DFT results

At the HSEsol level, the (100) facet of orthorhombic MgCdSSe (Pmn21) (slab thickness = 8.3 Å) shows an ionisation energy of 6.73 eV.
At the HSE12 level, the (11-20) facet of trigonal Sr2TeBr2 (P-3m1) (slab thickness = 4.7 Å) shows an ionisation energy of 6.17 eV.
According to DFT-PBEsol, a 2D sheet of HfZr2S6 has an ionisation energy of 6.36 eV.
According to DFT-HSE06, the (010) facet of monoclinic ordered GeSe0.5Te0.5 (Cm) (slab thickness = 10.1 Å) has an ionisation energy of 5.13 eV.
According to mBEEF, a sheet of BiSb5SeTe8 (Cm) (2 layers) (remark: doubtful) has an ionisation energy of 5.05 eV.
At the HISS+SOC level, the (100) facet of tetragonal PbB2Se4 (I422) (slab thickness = 7.4 Å) shows an ionisation energy of 6.39 eV.
At the DFT-r2SCAN level, the (110) facet of orthorhombic ordered Cd0.5Zn0.5Te (Pmc21) (slab thickness = 11.5 Å) shows an ionisation energy of 5.48 eV.
At the DFT (LDA) level, the (010) surface of Y2ScIn3Se6 (C2/m) (6.0 Å film) shows an ionisation energy of 4.10 eV.